First-principles data

* bare Ru(0001), ordered monolayer of the thiol C12H10S (R-SH → RS* + ½ H2, R = biphenyl-4-yl), 4.54 molecules per nm², 2 per cell: r2SCAN+rVV10 on rev-vdW-DF2 geometries (remark: this kind of calculation missed its lab check; such changes were mostly too negative) work function change upon coating -2.10 eV
* near-interface oxygen vacancy in a-ZrO$_{2}$/a-Al$_{2}$O$_{3}$, distance to interface 1 = 5.4 Å, in a-ZrO$_{2}$, Zr coordination number 3: HSE06 hybrid DFT (remark: one site in one model) total spin magnetic moment (q = +2) 0.00 μ_B, closest Zr–Zr distance across the vacancy at charge +2 3.58 Å
* non-crystalline InGaZnO$_{4}$ formed by cooling at 3 kelvin per picosecond, O atom (bonded to 2 Ga and 2 Zn at 1.89 to 2.30 Å), pristine structure from quench run 5: r2SCAN meta-GGA (remark: such values missed their lab check; a learned potential made the glass) nuclear quadrupole coupling constant C_Q of ¹⁷O 3.42 MHz, asymmetry parameter η of the electric field gradient tensor 0.30
* O-site vacancy in 1:2 Ga:Zn amorphous oxide (cation atomic ratio), 156-atom supercell, sample 7, E$_{F}$ at the CBM, referenced to ½O$_{2}$: r2SCAN meta-GGA (remark: a learned potential made the glass; not checked against measurements; corrected for the glass's own relaxation) ΔE$_{f}$(min) + ΔE$_{m}$(long-range) for charge state +2 4.07 eV
* clean β-Si$_{3}$N$_{4}$(0001) surface, surface Si atom (bonded to 3 N; level with the adsorbate-free surface's top heavy atom) beside adsorbed atomic O, adsorbate coverage of 0.67 per nm²: r2SCAN+rVV10 (remark: the surface is metastable, as it has a lower form; a bond of the surface opens) minimum Si–N bond length 1.59 Å, longest Si-N bond distance 1.75 Å
* B-Ta2O5 [C2/c], Bi on Ta's site, with the pure elements as reservoirs: HSE06 hybrid DFT (remark: a hybrid suits this metal reservoir poorly; not checked against measurements) E$_{form}$ (E$_{F}$ at midgap) 8.53 eV, preferred defect charge q with the electron chemical potential at mid-gap 0.00 e, formation energy at the VBM for charge state +2 7.54 eV, formation energy at the VBM for charge state +1 7.90 eV, formation energy at the VBM for charge state 0 8.53 eV, formation energy at the VBM for charge state -2 13.39 eV
* perovskite BaTiO3 with 1 Ti vacancy and 2 O vacancies in 8 formula units, lowest arrangement found, stress-free, space group Cm: DFT-LDA (remark: not checked against measurements) calculated band gap 1.79 eV
* bare Mo(110) versus bare amorphous Al2O3, initial uptake of MoCl5 after the inhibitor aniline (100 Pa; a full layer wherever it stays), gas-phase precursor at a pressure of 10 Pa: transition-state theory on r2SCAN+rVV10 (no better than guessing on published processes) (remark: this method missed its lab check on sticking probabilities; first steps on ideal surfaces, not a film's selectivity; one patch of a glass that a learned potential made; the limits are for a further step that takes 1 s or no time; this approach missed its lab check on selectivity; uptake on bare Al2O3 may be too high) lower limit of log10 of the uptake rate on Mo(110) over that on bare Al2O3 (400 °C) -1.8, lower limit of log10 of the uptake rate on Mo(110) over that on bare Al2O3 (550 °C) -2.3, upper limit of log10 of the uptake rate on Mo(110) over that on bare Al2O3 (400 °C) 0.0, upper limit of log10 of the uptake rate on Mo(110) over that on bare Al2O3 (550 °C) 0.0
* Rh [Fm-3m], Mn on Rh's site at the 1/2⟨110⟩ edge dislocation, Burgers vector 1/2⟨110⟩, line along ⟨112⟩, glide plane (111), one defect per 9.3 Å of line: RPBE on PBEsol geometries (remark: the same calculation in r2SCAN missed its lab check in other metals) E$_{b}$ to the dislocation, positive if attractive 0.15 eV
* bare Mo(110) surface, etch step CH3F(g) → CH3 (on 3 Mo) + F (on 3 Mo) (CH3F breaking its C-F bond), 1.12 nm² slab cell: rev-vdW-DF2//r2SCAN+rVV10 (remark: not checked against measurements) product energy with respect to the separated reactants -2.57 eV
* the reaction SiBrCl2* → SiCl2* + Br* on Si-terminated hexagonal MoSi2(10-11): r2SCAN+rVV10//rev-vdW-DF2 (remark: the same calculation in rev-vdW-DF2 missed its lab check; the surface itself rearranges) activation energy from the adsorbed reactant 0.06 eV
* isolated system of one neutral neon atom and one neutral thallium atom, lowest-lying state found, central collision (b = 0), energy in the centre-of-mass frame: scalar-relativistic LDA (remark: not checked against measurements) apsis of the collision at 300 eV 0.762 Å, apsis of the collision at 1000 eV 0.536 Å, apsis of the collision at 3000 eV 0.366 Å
* gaseous CoCl2(py), py: pyridine: ωB97M-V//PBE0-D3(BJ) ground-state 2S+1 4
* rutile O$_{2}$Sn [P4$_{2}$/mnm], C-on-Sn substitution, charge q = 0, off-site relaxation of C, quasi-interstitial beside the vacant site: HSE06 hybrid DFT smallest eigenvalue of the on-site force-constant matrix of C 23.3 eV/Å², C self-force constant in the principal direction of intermediate stiffness 65.4 eV/Å², largest eigenvalue of the on-site force-constant matrix of C 72.0 eV/Å²
* In-Ga-Zn oxide (amorphous, 3:1:2 metal atomic ratio), O atom (neighbours Ga at 1.82 Å (which has 4 O), Zn at 1.92 Å (4 O), Zn at 1.94 Å (3 O); 3.19 Å from the defect) at interstitial H (charge -1; as H on metal; nearest metals Zn at 1.6 Å, In at 2.1 Å, Zn at 2.6 Å, Zn at 2.7 Å and Zn at 3.1 Å): r2SCAN meta-GGA (remark: such values missed their lab check; a learned potential made the glass; usually not the lowest form at this charge) nuclear quadrupole coupling constant C_Q of ¹⁷O 4.00 MHz, asymmetry parameter η of the electric field gradient tensor 0.74
* cyclo[C(CH2CH3)CH2CH2CH2CH] adsorbed on Ru/Si-terminated CsCl-type RuSi(110): rev-vdW-DF2 (remark: this method missed its lab check) binding energy to the surface (negative if bound) -0.93 eV, energy of formation from CH$_{4}$(g) and H$_{2}$(g) 4.95 eV
* In-Ga-Zn oxide (amorphous, 2:1:1 metal atomic ratio), nearest metal to an H on metal at an O vacancy holding one H (charge +1): LAK on r2SCAN geometries (remark: such values missed their lab check, which had only other elements; a learned potential made the glass; some sites include a lasting rearrangement of the glass) ¹¹⁵In C_Q magnitude (mean of 7 In sites) 246 MHz, minimum magnitude of the ¹¹⁵In quadrupolar coupling constant C_Q over 7 In sites 134 MHz, max. absolute ¹¹⁵In QCC (C_Q, 7 In sites) 398 MHz, spread (1 s.d.) in the absolute value of the nuclear quadrupole coupling constant C_Q of ¹¹⁵In among 7 sites where the atom is indium 105 MHz
* fcc Li, (110) surface orientation, [1$\bar{1}$0] transport direction, no grain boundaries, purely diffuse surface scattering: r2SCAN + a Boltzmann size-effect model ρ$_{film}$ (5 nm, 295 K) 20.7 μΩ cm, ρ$_{film}$ (10 nm, 295 K) 14.8 μΩ cm, ρ$_{film}$ (20 nm, 295 K) 11.7 μΩ cm
* rock salt AlN with B on 20.8% of the cation sites, stress-free, one quasi-random Al38B10N48 cell: DFT-LDA (remark: the same calculation in r2SCAN+rVV10 missed its lab check) energy relative to the wurtzite phase 402.4 meV per formula unit
* the first transition state in the aqueous cleavage of the Si-O bond of Si(OH)3-OB(OH)3⁻ (a cluster model of borosilicate glass) by OH⁻, 3 further explicit waters, etchant at 1 mol/L, associative path; at this point: Si-O forms: B3LYP-D4/C-PCM (remark: continuum solvation is poor at so high a charge) Si-O bond distance (bond to the leaving group) 1.619 Å, magnitude of the imaginary wavenumber 230 1/cm, length of the forming Si–O bond 2.316 Å, forming bond–leaving group bond angle 83 °
* isolated system of one neutral lithium atom and one neutral thallium atom, lowest-lying state found, central collision (b = 0), energy in the centre-of-mass frame: scalar-relativistic r2SCAN (remark: not checked against measurements) apsis of the collision at 300 eV 0.560 Å, apsis of the collision at 1000 eV 0.3641 Å, apsis of the collision at 3000 eV 0.2269 Å
* SiH2Cl adsorbed on Si-terminated C54-TiSi2(111) precovered with 8.8 Si per nm², 1.36 nm² cell: r2SCAN+rVV10//rev-vdW-DF2 (remark: the same calculation in rev-vdW-DF2 missed its lab check on clean surfaces) E$_{f}$ [SiH$_{4}$(g)/HCl(g)/H$_{2}$(g) reference] -1.48 eV, change in E$_{ads}$ with respect to the pristine surface (positive = less strongly bound) -0.14 eV
* adsorbate-free CoSi$_{2}$(111) cut to expose an intact Si-Co-Si sandwich layer, O atom (in CO; bonded to C) of reacted Co(CO)3(NO) (split into C2CoNO3 (on Co and Si) and CO (on Co)), adsorbate coverage of 0.91 per nm²: RPBE ΔSCF on r2SCAN+rVV10 geometries (remark: not checked against measurements; other products may be lower) O 1s core-electron binding energy shift (ΔCEBE) relative to O bound to C in an isolated Co(CO)$_{3}$(NO) molecule once the adsorbate-free substrate's work function is added -2.87 eV
* hexagonal CaZn$_{2}$ [P6$_{3}$/mmc], DFT-r2SCAN optimised crystal structure: r2SCAN meta-GGA average Fermi velocity 6.60 ×10⁵ m/s